First-principles data

compound & symmetry & case & functional & remark & surface energy γ [J m⁻²] \\
\hline
tetragonal ordered Ba0.25Ca0.75Se & P4/mmm & (110)-oriented surface, 12.2 Å thick film & PBEsol & - & 0.3 \\
Mn2ZrWO8 & Cmmm & (100) surface, 9.7 Å film & HSE06 & not the ground state; doubtful: it includes the strain energy of another functional's geometry & 1.4 \\
orthorhombic KTlCu2Cl4 & I222 & (010)-oriented surface, 18.4 Å thick film & PET-OMat-S (machine-learned potential) & - & 0.1 \\
cubic YRhSb & F-43m & (110)-oriented surface, 6.9 Å thick film & r2SCAN & - & 1.1 \\
orthorhombic CaNiGa2 & Cmcm & (110)-oriented surface, 11.2 Å thick film & r²SCAN+SOC & doubtful: it includes the strain energy of another functional's geometry & 1.3 \\
tetragonal SrTe3 & P-42_1m & (100)-oriented surface, 11.6 Å thick film & HISS & doubtful: it includes the strain energy of another functional's geometry & 0.2 \\
tetragonal IrSn4 & P4/nbm & (100)-oriented surface, 12.7 Å thick film & r2SCAN & - & 0.9 \\
tetragonal La5AgIn4 & P4/mmm & (110)-oriented surface, 7.8 Å thick film & BEEF-vdW & doubtful: it includes the strain energy of another functional's geometry & 0.8 \\
monoclinic LuYO4 & Cm & (010)-oriented surface, 7.3 Å thick film & PBEsol & - & 1.4 \\
monoclinic K2SrZn2S4 & C2/m & (010)-oriented surface, 4.0 Å thick film & PBEsol & - & 0.4 \\
LuAu3 & Pmmn & (100) surface, 9.8 Å film & SevenNet-0 (machine-learned potential) & - & 0.8 \\
tetragonal Ag9Cu & P4/m & (110)-oriented surface, 13.5 Å thick film & PBEsol & - & 1.3 \\
hexagonal Ti4GaC2As & P-6m2 & (11-20)-oriented surface, 4.6 Å thick film & PBEsol & - & 2.4 \\
tetragonal europium oxybromide (EuOBr) & P4/nmm & (100)-oriented surface, 9.9 Å thick film & PBEsol & - & 0.8 \\
tetragonal ordered Cs0.5Li0.5Cl & P4/nmm & (100)-oriented surface, 12.1 Å thick film & LDA & doubtful: it includes the strain energy of another functional's geometry & 0.3 \\
hexagonal Ni3Sn & - & (10-10)-oriented surface, 9.1 Å thick film & PET-OMat-S (machine-learned potential) & - & 1.3 \\
orthorhombic GdRu2B2 & Fddd & (001)-oriented surface, 4.9 Å thick film & PBEsol+U+SOC & doubtful: it includes the strain energy of another functional's geometry & 2.3 \\
triclinic Pt4Cu5Al & P-1 & (100)-oriented surface, 8.4 Å thick film & EAM (force field) & - & 2.5 \\
monoclinic TiTaO4 & P2/c & (001)-oriented surface, 7.5 Å thick film & r2SCAN & - & 1.6 \\
rhombohedral calcium ruthenium trioxide (CaRuO3) & R-3c & (11-20)-oriented surface, 8.2 Å thick film & r2SCAN & doubtful & 1.3 \\
rhombohedral RbLi2BiCl6 & R-3 & (11-20)-oriented surface, 6.6 Å thick film & LDA & doubtful: it includes the strain energy of another functional's geometry & 0.2 \\
rhombohedral Y4Ru2Ag & R-3m & (10-11)-oriented surface, 8.2 Å thick film & r2SCAN & - & 1.1 \\
Mn3Fe2Co2 & R-3m & (11-20) surface, 4.8 Å film & MACE-MPA-0 (machine-learned potential) & - & 2.6 \\
tetragonal TiPtO4 & I4_1md & (110)-oriented surface, 13.8 Å thick film & r2SCAN & - & 1.6 \\